Simulation summary

Compound & Space group & System & Functional & Remark & Work function [eV] \\
\hline
Co$_{3}$GeHf$_{2}$ & - & thin film exposing the (10-10) face, thickness ≈ 9 Å, indices referred to the ordered cell, Cu substituted for the outermost Co & DFT-PBEsol & - & 4.18 \\
tetragonal MgPtZr$_{2}$ & P4mm & (110) facet, film thickness 9.4 Å & DFT-r2SCAN & - & 3.83 \\
Mg3RhCu2 & - & (110) film, about 9 Å thick, with Zn for the outermost Mg & DFT-HSE06 & - & 4.32 \\
tetragonal Ir$_{2}$Ni & I4/mmm & (001) facet, film thickness 10.8 Å & vdW-DF-cx & - & 5.56 \\
tetragonal CuHf$_{4}$Zn & P4/mmm & (110) facet, film thickness 6.7 Å & vdW-DF & - & 3.56 \\
orthorhombic AlCr & Imma & (110) facet, film thickness 3.7 Å & DFT-HSE06 & - & 3.98 \\
tetragonal AsHf$_{2}$SiTe$_{2}$ & P-4m2 & nanosheet, 1-layer-thick film & DFT (LDA) & - & 4.62 \\
hexagonal Ga$_{2}$VZr$_{6}$ & P-62m & (10-10) facet, film thickness 13.0 Å & DFT-r2SCAN & - & 3.46 \\
PtPd6Au2 & C2/m & (001) surface, 15.8 Å film & r2SCAN+SOC & - & 5.16 \\
hexagonal Co$_{3}$CuNi$_{3}$ & P6$_{3}$/m & (10-10) facet, film thickness 11.3 Å & DFT-HSE06 & doubtful: the cells may be in different spin or electronic states, so their differences needn't come from the stated change & 4.36 \\
tetragonal AsBaGaRh$_{2}$ & I4mm & (100) facet, film thickness 6.3 Å & DFT-PBEsol & - & 3.75 \\
tetragonal Hf$_{2}$Pt$_{3}$ & I4/mmm & (001) facet, film thickness 14.6 Å & N12 & - & 4.76 \\
TiZnGa & - & (11-20) film, about 8 Å thick, with Pb for the outermost Ga & vdW-DF-cx & - & 4.38 \\
Au$_{2}$Ga$_{2}$SnSr & - & thin film exposing the (11-20) face, ~9 Å thick, outermost Au replaced by Cu & DFT-r2SCAN & - & 3.71 \\
tetragonal GaZnZr$_{4}$ & P4/mcc & (101) facet, film thickness 4.1 Å & r2SCAN+SOC & - & 3.72 \\
AlMg$_{4}$Pd & - & thin film exposing the (100) face, with a thickness of about 10 Å & DFT-r2SCAN & - & 3.60 \\
Ag2ZnF5 & Cmcm & (001) surface, 15.9 Å film & DFT-PBEsol & - & 6.81 \\
Nb4WGe3 & I4/mcm & (101) surface, 11.4 Å film & DFT-HSE06 & - & 4.07 \\
orthorhombic PtY$_{3}$ & Pnma & (001) facet, film thickness 6.4 Å & r2SCAN+rVV10 & - & 3.37 \\
NbS$_{2}$Te$_{2}$W & - & nanosheet & r2SCAN+SOC & doubtful & 5.04 \\
trigonal AgAuPd$_{2}$Sn$_{4}$ & P-3m1 & (10-10) facet, film thickness 10.8 Å & DFT-HSE06 & - & 4.26 \\
NbMo & Fd-3m & (311) surface, 7.7 Å film & DFT-r2SCAN & - & 3.88 \\
monoclinic Au$_{3}$Bi$_{2}$Sn$_{2}$ & C2/m & (110) facet, film thickness 12.1 Å & r2SCAN+SOC & - & 4.44 \\
SnTe5 & P2/m & (100) surface, 11.0 Å film & optB86b-vdW & - & 5.27 \\
tetragonal MoPt$_{4}$ & I4/m & (100) facet, film thickness 9.3 Å & r2SCAN+SOC & - & 5.27 \\
cubic NiSiSr & P2$_{1}$3 & (001) facet, film thickness 9.4 Å & DFT-HSE06 & - & 3.09 \\
CoGeNi & - & thin film exposing the (10-10) face, thickness: approx. 11 Å, indexing: ordered cell & DFT-PBEsol & doubtful & 4.97 \\
Sr3CaZn2 & P4/mmm & (110) surface, 10.9 Å film & DFT-PBEsol & - & 2.76 \\
Al$_{3}$CuRu$_{2}$ & - & thin film exposing the (010) face, thickness ≈ 12 Å, indexed as {110} in the underlying cubic cell & DFT-r2SCAN & - & 4.81 \\
CGa$_{2}$V$_{6}$ & - & thin film exposing the (101) face, thickness ≈ 9 Å, indices referred to the ordered cell, W substituted for the outermost V & DFT-HSE06 & doubtful: this k-mesh is coarse for a metal & 4.29 \\
hexagonal AsHf$_{6}$Sb$_{2}$ & P-62m & (10-10) facet, film thickness 12.9 Å & DFT-HSE06 & - & 3.99 \\
RhSb$_{2}$Sr$_{6}$ & - & thin film exposing the (10-10) face, thickness ≈ 8 Å, indices referred to the ordered cell, Ba substituted for the outermost Sr & DFT-PBEsol & - & 2.20 \\